First-principles data

| Crystal | Symmetry | Method | Cell parameter a [Å] | b-axis lattice constant [Å] | Length of lattice vector c [Å] | β angle [°] |
|---|---|---|---|---|---|---|
| Li$_{2}$WO$_{6}$Te | #14 | optB86b-vdW | 5.380 | 12.960 | 8.517 | 125.15 |